When Ga₃Mn₄Ti₂C₃ [C2/c, No. 15] is calculated with DFT (r2SCAN), the formation energy is -0.39 eV per atom. When Co₂MnScC [P4/mmm, No. 123] is calculated with DFT (r2SCAN), the formation energy is -0.13 eV per atom.